compound  space group  system  method  remark  result
HfPdNiAl  P-3m1  neutral aluminum self-interstitial (Al<sub>i</sub>), 32-atom cell  HISS  -  mean density of states in a window of roughly ±0.4 eV centred on E<sub>F</sub> 0.334 states/eV per atom
WRuCu<sub>2</sub>Al<sub>6</sub>  C2  -  BEEF-vdW  -  mean density of states in a window of roughly ±0.4 eV centred on E<sub>F</sub> 0.469 states/eV per atom
TaMoAs2  P-3m1  -  SCAN+rVV10  -  mean density of states in a window of roughly ±0.4 eV centred on E<sub>F</sub> 0.417 states/eV per atom
CaNi<sub>2</sub>Pd<sub>2</sub>Ga<sub>6</sub>  Amm2  -  r²SCAN  -  mean density of states in a window of roughly ±0.4 eV centred on E<sub>F</sub> 0.358 states/eV per atom; ΔH<sub>mix</sub> relative to CaPd<sub>4</sub>Ga<sub>6</sub> (P-6m2) and CaNi<sub>4</sub>Ga<sub>6</sub> (P-6m2) -6.358 meV/atom
Ge3Si  R-3  -  r²SCAN  -  mean density of states in a window of roughly ±0.4 eV centred on E<sub>F</sub> 0.168 states/eV per atom
Hf<sub>4</sub>InGaN<sub>2</sub>  P-6m2  -  OFR2  -  mean density of states in a window of roughly ±0.4 eV centred on E<sub>F</sub> 0.331 states/eV per atom
Zr5Sn3Si  P63/mcm  neutral Sn vacancy, 36-atom cell  HSE12  -  mean density of states in a window of roughly ±0.4 eV centred on E<sub>F</sub> 0.462 states/eV per atom
Si6GeSn5  Cm  neutral Si vacancy (site 4 of 6), 36-atom cell  rev-vdW-DF2  -  mean density of states in a window of roughly ±0.4 eV centred on E<sub>F</sub> 0.222 states/eV per atom
cubic BaFeO<sub>3</sub>  -  substitutional tantalum impurity at the barium site (TaBa), 1 in 8  r2SCAN-L  -  mean density of states in a window of roughly ±0.4 eV centred on E<sub>F</sub> 0.310 states/eV per atom; electron spin polarization in an energy window around E<sub>F</sub> -34.09 %; largest on-site spin moment 3.147 μB
TaMoNiAl  F-43m  -  GGA-PBEsol  doubtful: the average over energy may be far from the value at the Fermi level itself, and can even change the other way  mean density of states in a window of roughly ±0.4 eV centred on E<sub>F</sub> 0.680 states/eV per atom
SrRh<sub>6</sub>SiAs<sub>3</sub>  P-6m2  neutral arsenic self-interstitial (As<sub>i</sub>), 33-atom cell  rev-vdW-DF2  -  mean density of states in a window of roughly ±0.4 eV centred on E<sub>F</sub> 0.462 states/eV per atom
Ca<sub>2</sub>Ir<sub>3</sub>O<sub>8</sub>  R-3m  substitutional sodium impurity at the calcium site (NaCa), 1 in 4  GGA-PBEsol  -  mean density of states in a window of roughly ±0.4 eV centred on E<sub>F</sub> 0.609 states/eV per atom